Calculations on a neutral Pd antisite on the Bi site (site 2 of 3) in Ba2CaPd3Bi4 (#115) (simulation box of 30 atoms) with HSE06 yield a density of states within about 0.4 eV of the Fermi energy of 0.399 states/eV per atom.

Calculations on a Te atom occupying a Se lattice site in MnFe3Se4 (#111) (1 out of 16) with r2SCAN yield a highest spin moment of any atom of 3.307 μ_B.